First-principles data

MFM capacitor at V = 0 (film: Pca21 Hf0.5Zr0.5O2 (001), both electrodes: TiN (111) with Ti termination), 8 cation planes thick, ordered alloy, rock-salt TiN strained to fit the film, abrupt single-domain model, polarization counted from cubic fluorite, with Ta in place of all the outermost cations and 1/2 O added for each outermost cation at its top interface, polarized toward the top interface by r²SCAN+rVV10 (remark: not checked against measurements) -> polarization along the film normal for the mid-film structure at zero electric field, with respect to cubic fluorite 56.4 μC/cm², electric displacement at the centre of the film 57.0 μC/cm², ε_zz at the film center (relative to bulk at the same in-plane lattice) -0.2 %, mean out-of-plane polar shift between the cation and anion sublattices in the bulk 0.29 angstrom
wurtzite-phase Al0.86B0.14N (0001) layer between two grounded N-terminated TiN (111) contacts, 8-cation-layer film, minority cations ordered in zigzag chains, rocksalt TiN electrodes strained to the film lattice, monodomain by r²SCAN+rVV10 (remark: not checked against measurements; an electrode reconstructed; an interface reacted) -> normal component of the zero-field polarization for the geometry of the film's central layers, measured from the centrosymmetric layered hexagonal structure 138.3 μC/cm², electric displacement at the centre of the film 138.3 μC/cm², ε_zz at the film center (relative to bulk at the same in-plane lattice) 0.1 %
a shorted capacitor of polar (Pca21) ZrO2 (001) between Mo(110) electrodes, 8 cation planes thick, bcc Mo strained to fit the film, abrupt single-domain model, polarization counted from cubic fluorite, with 1/2 O added and 1/2 H added for each outermost cation at its top interface, polarized away from the top interface by r²SCAN+rVV10 (remark: not checked against measurements) -> polarization along the film normal for the mid-film structure at zero electric field, with respect to cubic fluorite 55.2 μC/cm², electric displacement at the centre of the film 55.5 μC/cm², ε_zz at the film center (relative to bulk at the same in-plane lattice) -0.1 %, mean out-of-plane polar shift between the cation and anion sublattices in the bulk 0.29 angstrom
MFM capacitor at 0 V (ferroelectric: Pca21 Hf0.5Zr0.5O2 (111), both electrodes: Ir (111)), 6 cation planes thick, ordered alloy, fcc Ir strained to fit the film, abrupt single-domain model, polarization counted from cubic fluorite, with 1/2 O added for each outermost cation at its top interface, polarized toward the top interface by r²SCAN+rVV10 (remark: not checked against measurements) -> polarization along the film normal for the mid-film structure at zero electric field, with respect to cubic fluorite 37.9 μC/cm², electric displacement at the centre of the film 39.3 μC/cm², ε_zz at the film center (relative to bulk at the same in-plane lattice) -0.1 %, mean out-of-plane polar shift between the cation and anion sublattices in the bulk 0.17 angstrom
MFM capacitor at 0 V (ferroelectric: Pca21 Hf0.5Zr0.5O2 (111), both electrodes: Rh (111)), 6 cation planes thick, ordered alloy, fcc Rh strained to fit the film, abrupt single-domain model, polarization counted from cubic fluorite, with 1 O removed for each outermost cation at its top interface, polarized toward the top interface by r²SCAN+rVV10 (remark: not checked against measurements) -> polarization along the film normal for the mid-film structure at zero electric field, with respect to cubic fluorite 25.0 μC/cm², electric displacement at the centre of the film 23.2 μC/cm², ε_zz at the film center (relative to bulk at the same in-plane lattice) 0.3 %, mean out-of-plane polar shift between the cation and anion sublattices in the bulk 0.17 angstrom
short-circuited Ru(0001)/ZrO2(100)/Ru(0001) capacitor with a tetragonal (P42/nmc) film, 8 cation planes thick, clamped to the polar phase's lattice, pseudocubic indices, fourfold axis in the plane along the polar phase's long axis, hcp Ru strained to fit the film, abrupt single-domain model by r²SCAN+rVV10 (remark: not checked against measurements; the electrode is strained by up to 5.5%; the film's middle turned polar) -> polarization along the film normal for the mid-film structure at zero electric field, with respect to cubic fluorite 3.6 μC/cm², electric displacement at the centre of the film 4.3 μC/cm², ε_zz at the film center (relative to bulk at the same in-plane lattice) -0.1 %
MFM capacitor at 0 V (ferroelectric: Pca21 Hf0.5Zr0.5O2 (111), both electrodes: Pt (111)), 6 cation planes thick, ordered alloy, fcc Pt strained to fit the film, abrupt single-domain model, polarization counted from cubic fluorite, with Si in place of all the outermost cations at its top interface, polarized away from the top interface by r²SCAN+rVV10 (remark: not checked against measurements; an electrode reconstructed; the film became distorted at an interface) -> polarization along the film normal for the mid-film structure at zero electric field, with respect to cubic fluorite 16.5 μC/cm², ε_zz at the film center (relative to bulk at the same in-plane lattice) 0.3 %
a shorted capacitor of wurtzite Zn0.67Mg0.33O (0001) between Al-ended IrAl(001) electrodes, 8 cation planes thick, ordered alloy with zigzag chains of the rarer cation, CsCl-type IrAl strained to fit the film, single domain by r²SCAN+rVV10 (remark: not checked against measurements; the electrode is strained by up to 6.2%; an interface reacted; a band edge is near the Fermi level in r2SCAN+rVV10, so carriers may spill into the film) -> normal component of the zero-field polarization for the geometry of the film's central layers, measured from the centrosymmetric layered hexagonal structure 84.5 μC/cm², electric displacement at the centre of the film 85.9 μC/cm²
a shorted capacitor of tetragonal (P4mm) PbZr0.5Ti0.5O3 (001) between O-ended RuO2(101) electrodes, 11 cation planes thick, ending in (Zr,Ti)O2, ordered alloy, rutile RuO2 strained to fit the film, abrupt single-domain model by r²SCAN+rVV10 (remark: not checked against measurements; the electrode is strained by up to 5.5%; an electrode reconstructed) -> P_z(E = 0) of the mid-film structure 66.1 μC/cm², ε_zz at the film center (relative to bulk at the same in-plane lattice) -1.6 %
a shorted capacitor of polar (Pca21) Hf0.5Zr0.5O2 (001) between Si-ended CoSi2(001) electrodes, 8 cation planes thick, ordered alloy, fluorite-type CoSi2 strained to fit the film, abrupt single-domain model, polarization counted from cubic fluorite, with 1/2 O added for each outermost cation at its top interface, polarized toward the top interface by r²SCAN+rVV10 (remark: not checked against measurements; the electrode is strained by up to 5.1%) -> polarization along the film normal for the mid-film structure at zero electric field, with respect to cubic fluorite 51.0 μC/cm², electric displacement at the centre of the film 49.9 μC/cm², ε_zz at the film center (relative to bulk at the same in-plane lattice) 0.1 %